DFT results

We ran ωB97X-D3(BJ) on gaseous GaCl2(hfac)⁻ (doublet, anion of: dichloro(hexafluoroacetylacetonato)gallium) and found that its charge on the Ga atom from Hirshfeld population analysis (HPA) is 0.53 e, its Hirshfeld charge on each Cl atom is -0.30 e, its total Hirshfeld charge on the hfac ligand is -0.92 e, its Hirshfeld spin population ρ_spin(Ga) is 0.01, its integrated spin density on each Cl atom (Hirshfeld partitioning) is 0.00 and its spin population on the hfacac ligand (Hirshfeld) is 0.99.